Formula & Symmetry & Case & Functional & Base-10 logarithm of the fluorine tracer diffusion coefficient (or its upper limit) in the pristine crystal at 800 K from molecular dynamics using a DFT-corrected interatomic potential [cm²/s] & log₁₀ σ_F (ionic, 800 K, perfect crystal, value or upper limit) [log₁₀ of S/cm] & E_a for F diffusion (perfect lattice, DFT-corrected MLIP-MD) [eV] \\
\hline
RbPbBiF6 & Cm, monoclinic & element: F, temperature: 800, vacancies: 0 & PET-MAD corrected by r2SCAN+U, by classical dynamics & -4.82 & 0.23 & 0.27 \\